Calculated properties

According to binary-encounter-Bethe (BEB) theory on G0W0 levels//ωB97X-D3(BJ), gaseous RuF2(NH2) (name: amidodifluororuthenium) (remark: not checked against measurements; a ground state's spin is unsure) has a k_iz (Maxwellian, T_e = 2 eV) of 2.5e-16 m³/s, a k_iz (Maxwellian, T_e = 3 eV) of 2e-15 m³/s, a k_iz (Maxwellian, T_e = 5 eV) of 1.3e-14 m³/s and a k_iz (Maxwellian, T_e = 10 eV) of 6.8e-14 m³/s.

At the HSE06 level, interstitial Pt in tetragonal PbTiO3 in P4mm (with the pure elements as reservoirs) (remark: a lower state may be missing; a hybrid suits this metal reservoir poorly; not checked against measurements) shows a defect formation energy E^f for a mid-gap Fermi level of 2.50 eV, a favoured charge state with the Fermi energy at the middle of the band gap of 2 e and an E_f(q = +2, E_F = E_VBM) of -0.62 eV.

At the DD-PBE0 level, an interstitial N2 molecule in a-InGaO with In:Ga = 1:1 (remark: a learned potential made the glass; not checked against measurements; a lower hop is often missed; one hop doesn't show how mobile it is) shows a standard deviation of the lowest single-hop N2 migration barrier over void-adjacent sites in charge state 0 of 1.05 eV.

According to RPBE//rev-vdW-DF2, the reaction 5 HfSi(s) + Si2Cl6(g) → 7/2 HfSi2(s) + 3/2 HfCl4(g) (remark: this method missed its lab check, putting depositions too far uphill) has a reaction energy (electronic) of -2.02 eV, a thermodynamic driving force as ΔG of reaction at 200 °C, each gas at 1 bar of -2.56 eV, a thermodynamic driving force as ΔG of reaction at 300 °C, each gas at 1 bar of -2.65 eV and a thermodynamic driving force as ΔG of reaction at 400 °C, each gas at 1 bar of -2.75 eV.

At the r²SCAN molecular dynamics level, the recoil ejection of AlF from the surface of rearranged form of amorphous Al2O3 with OH, then modified (added HF: 3.6 per nm²) (kick along the outward normal to the group AlF as a whole with ligands that it shared with its neighbours, which has 5 Al-O and 1 F-Al bonds to the surface and whose Al lies 3.63 Å below the highest atom, 1.11 nm² cell at 0 K, one trajectory after a recoil of 24.94 eV, the departing fragment being the kicked atoms with any ligands that hung on them, less any that have broken away) (remark: a learned potential made the glass) shows a restoring force acting on the outgoing fragment, t = 5.34 fs of 7.83 eV/Å, a restoring force acting on the outgoing fragment, t = 11.06 fs of 7.81 eV/Å, a restoring force acting on the outgoing fragment, t = 17.29 fs of 6.11 eV/Å, a restoring force acting on the outgoing fragment, t = 24.1 fs of 5.88 eV/Å, a restoring force acting on the outgoing fragment, t = 31.44 fs of 6.17 eV/Å and a restoring force acting on the outgoing fragment, t = 40.92 fs of 6.33 eV/Å.

At the ωB97M-V//r²SCAN+rVV10 level, Ru(EtCp)2 adsorbed on bare β-Ga2O3(010) (coverage 0.73 per nm², intact) (remark: not checked against measurements; the surface is metastable, as it has a lower form) shows an energy of adsorption, negative when adsorption is favorable of -1.60 eV.

According to LC-ωPBE-D3(BJ)/SMD//B3LYP-D4 with no outer waters, the aqueous conversion of [Pd(C5H7O2)(OH)(H2O)] (square planar, singlet, ligand bound by 2 carbonyl O) to [Pd(C5H7O2)(OH)(H2O)2] (square planar, singlet, ligand bound by 1 C) (balanced by liquid water; ligand, in any protonation state: acetylacetonate) (remark: not checked against measurements) has a change in standard Gibbs free energy at 25 °C of 28.4 kJ mol⁻¹.

According to r²SCAN+rVV10, the band of the twist of NH2 bonded to Hf and Si (mixed with the rock of NH2 bonded to Hf and Si; one mode per cell) at the reacting site before the step N-Hf(NH2)(NEtMe)2* + NH3 → N-Hf(NH2)2(NEtMe)* + HNEtMe (earlier: Hf(NEtMe)4 binds at N-H and loses NEtMe as HNEtMe, then NH3 replaces the grafted group's NEtMe with NH2, releasing HNEtMe) on β-Si3N4(0001) (NH2: 6.0 nm⁻², NH: 6.0 nm⁻²) (cell covering 1.5 square nanometres) has an assigned motion's contribution to the vibrational band of 61 %.

According to r²SCAN+rVV10, BCl3 adsorbate on fluorinated MgO(111), σ(bridging F) = 13.1 nm⁻² (associative (non-dissociative) adsorption at 1.09 nm⁻²) (remark: not checked against measurements) has an energy of adsorption, negative when adsorption is favorable of -0.32 eV.

At the HSE06 on r²SCAN geometries level, an O atom (bonded to 2 Ga and 1 Zn; 2.79 Å from the defect) at interstitial H (charge -1; as H on metal; nearest metals Ga at 1.6 Å, Ga at 2.7 Å, Ga at 3.2 Å, Ga at 3.2 Å and Zn at 3.4 Å) in non-crystalline Ga-Zn oxide of metal composition Ga:Zn = 5:1 (remark: such values missed their lab check; a learned potential made the glass; usually not the lowest form at this charge; includes a lasting rearrangement of the glass) shows a ¹⁷O quadrupole coupling constant (C_Q) of 4.28 MHz.

According to PBEsol, the band of the up-and-down vibration of H bonded to three Ru (one mode per cell) at the reacting site before the step NMe2* + H* → HNMe2 (earlier: HNMe2 dissociates at a bond to H) on clean Ru(0001) (cell covering 1.0 square nanometres) (remark: not checked against measurements) has an infrared intensity I_⊥ (per cell, field perpendicular to the surface plane) of 0.1 km/mol.

According to r2SCAN, the interstitial-substitutional B-F pair, with F replacing Mo and displaced from the ideal lattice site, in molybdenum in Im-3m (108-atom host supercell) has a B–F distance in the lowest-energy configuration found of 2.26 angstrom.

At the PBEsol on r²SCAN+rVV10 geometries level, a shorted metal-ferroelectric-metal structure of Pca2_1 Hf0.5Zr0.5O2(001) with Ti-terminated TiN(111) as top and bottom electrodes (8 cation planes thick, ordered alloy, rock-salt TiN strained to fit the film, abrupt single-domain model, polarization counted from cubic fluorite, polarized from bottom to top, with one added O atom between cation planes 7 and 8 from the bottom, one per 79 Å², neutral cell) (remark: not checked against measurements; the added atom left the layer that it was put in; the film became distorted at an interface) shows a formation energy of the inserted oxygen atom relative to O2 at 0 K, uncorrected of -4.35 eV.

According to r²SCAN+rVV10, the etch step (*O)SiF3 + HF(g) + HF(g) → *OH + HF(g) + SiF4(g) (HF breaking the last Si-O back bond, with a second HF as the proton's relay; once the site has reacted with 2 HF) on α-cristobalite SiO2(101) with 4.9 NH2 per nm² (computational cell spanning 1.63 nm² in the surface plane) (remark: not checked against measurements; a better way to the gas may need less; the surface is metastable, as it has a lower form) has a desorption energy E_des of both gas-phase products of 1.17 eV.

At the RPBE on rescaled PBEsol geometries level, the step edge parallel to [-12-10] between (10-10) terraces of cobalt in P6_3/mmc (vicinal surface: (30-31), unreconstructed, step height: one layer, terrace width: 11.9 Å, terrace termination: short d_12, edge termination: lowest PBEsol energy, min. CN: 8 (Co)) (remark: the same calculation in r2SCAN+rVV10 missed its lab check) shows an E_step per period along the step of 268 meV and a step formation energy β per unit length of 106.5 meV/Å.

According to PBEsol ΔSCF on HSE06 geometries, a Si atom (bonded to 3 O at 1.61 to 1.65 Å and 1 Si at 2.38 Å; 1.3 Å from the defect's centre; 1.7 Å into the amorphous SiO2 from the SiO2/HfO2 interface nearest the channel's upper face) at an O vacancy (charge 0; 1.6 Å into the amorphous SiO2 from the SiO2/HfO2 interface nearest the channel's upper face) in a stack of HfO2/SiO2/(001) Si heterostructure (remark: atoms' shifts narrowly missed their lab check; one small model of the interface; a final state kept from drawing electrons into an empty level; the frozen core made Si's shifts 12% too large in test molecules) has a Si 2p chemical shift relative to the same atom in the absence of the defect of -0.38 eV, a Si 2p initial-state shift referenced to the same atom without the defect of -0.02 eV and a final-state (screening) contribution to the Si 2p binding energy shift relative to the same atom in the defect-free structure of -0.36 eV.

According to HSE06, the N_O–Zr_La pair in hexagonal lanthanum oxide in P-3m1 (defect charge +1, S = 1/2, O position (6 × La, d_avg = 2.73 Å), ~C1 point symmetry) (remark: this charge is never the stable one) has a total net spin on lanthanum atoms of 0.05 electrons, a total net spin on nitrogen atoms of 0.85 electrons, a total net spin on oxygen atoms of 0.11 electrons and a total net spin on zirconium atoms of -0.01 electrons.

At the HSE06 level, V_O with added S near the a-HfO2/a-InGaZnO4 interface (z = 0.8 Å into amorphous InGaZnO4, with z = 0 at interface 1) (remark: one site in one model; the glass itself may hold the carrier; the passivant doesn't stay bonded at the defect; includes a wider rearrangement of the stack; an unsure charge correction; this method missed its lab check) shows a thermodynamic charge-state transition energy (+6/+4) measured from the valence band top of amorphous InGaZnO4 of 1.87 eV.

According to LAK on r²SCAN geometries, a Zn atom (bonded to 4 O at 1.91 to 2.02 Å) (the 3rd highest in coupling of 3 such) in amorphous In-Ga-Zn oxide (In:Ga:Zn = 2:1:2) (defect-free, quenched sample 6) (remark: such values missed their lab check; a learned potential made the glass) has a ⁶⁷Zn C_Q of -19.0 MHz.

At the DD-PBE0 on HSE06 geometries level, the B_Si–Mg_Si pair in 4H-silicon carbide (4H polytype, charge 0, spin 3/2, on the quasi-cubic site of Si and the quasi-cubic site of Si, about C1 symmetry, nucleus: Si with 4 C at 1.85 to 1.88 Å, 5.08 Å from the atom with the most spin) (remark: the ground state is unsure) shows a spin-up minus spin-down electron count in the atom's Voronoi cell of 0.003 electrons.

At the HSE06 on r²SCAN geometries level, a Ga atom (neighbours O at 1.83, 1.87, 1.88 and 2.03 Å; nearest metal Zn at 2.89 Å; 2.4 Å from the defect) at interstitial H (charge +1; as a hydroxyl; nearest metals Ga at 2.4 Å, Ga at 2.4 Å, Zn at 2.5 Å, Zn at 2.6 Å and Zn at 2.9 Å) in amorphous Ga-Zn oxide (Ga:Zn = 1:1) (remark: such values missed their lab check; a learned potential made the glass) shows a ⁷¹Ga quadrupole coupling C_Q (eQV_zz/h) of 29.0 MHz and an asymmetry parameter of the nuclear quadrupole interaction of 0.88.

According to PBEsol on HSE06 geometries, the As_N–Mn_Ga pair in gallium nitride (charge +2, spin 1, about C3v symmetry, nucleus: Ga with 4 N at 1.94 to 1.98 Å, 4.75 Å from the atom with the most spin) (remark: the isotropic part lacks core polarization) has an isotropic hyperfine parameter a(⁶⁹Ga) of 1.39 MHz and a dipolar hyperfine coupling T(⁶⁹Ga) (A∥ = A_iso + 2T) of 0.28 MHz.

At the r²SCAN on HSE06 geometries level, the C_N–O_N pair in sinoite (disilicon dinitride oxide) (charge +1, spin 1/2, about C1 symmetry, nucleus: Si with 1 O at 1.61 Å, 2 N at 1.72 to 1.73 Å and 1 C at 1.81 Å, 1.81 Å from the atom with the most spin) (remark: the isotropic part lacks core polarization) shows a ²⁹Si isotropic hyperfine coupling constant of 33.6 MHz and an axial spin-dipolar term b of the ²⁹Si A-tensor (A∥ = a_iso + 2b) of -1.06 MHz.

At the HSE06 level, tetragonal HfO2 (P42/nmc) with La at 12.5% of cation sites, vacancies on 3.12% of O sites for charge compensation, and the dopants filling adjacent a-normal cation planes of the polar phase in turn (Hf28La4O62 cell at its equilibrium lattice parameters) (remark: the same calculation in r2SCAN+rVV10 missed its lab check; the tetragonal cell is distorted, and is tetragonal only on average; linear only in small fields) shows a one third of the trace of the static dielectric tensor at fixed strain of 29.0, a minimum principal value of the static relative permittivity tensor at fixed strain of 23.2, a middle principal static relative permittivity at fixed strain of 29.0 and a maximum principal static dielectric constant, strain-clamped of 34.9.